Formula & Space group & Theory & First-step mass loss due to Zn release [%] \\
\hline
tetragonal PdPtZn2 & P4/mmm & r2SCAN & 7.6 \\
orthorhombic Rh2Pt3Zn3 & Pmmm & r2SCAN & 9.9 \\
rhombohedral HgZnO2 & R-3m & r2SCAN & 21.9 \\